When monoclinic Mg2Pd8Sn (C2/m) is calculated with r2SCAN meta-GGA, the Pd-4d N(E_F) per eV per Pd atom is 0.27, the Sn-5s N(E_F) per eV per Sn atom is 0.099 and the Sn-5p N(E_F) per eV per Sn atom is 0.41.
When K2PbF4 (Pbam) is calculated with HSE06 hybrid DFT, the calculated direct band gap is 5.77 eV, the bandgap calculated with spin–orbit coupling (SOC) is 4.78 eV and the calculated direct band gap with SOC is 5.46 eV.
We ran HSE06 hybrid DFT on tetragonal BiCrIrO6 (P42nm) and found that its calculated direct band gap is 0.55 eV.
We ran r2SCAN meta-GGA on CeAcVN4 (Cmcm) and found that its formation energy per atom is -1.39 eV per atom.